First-principles data

Q: What does vdW-DF3-opt1 give for Y8CP3S4 (space group R-3m)?
A: The average DOS within approximately ±0.4 eV of the Fermi level is 0.278 states/eV per atom.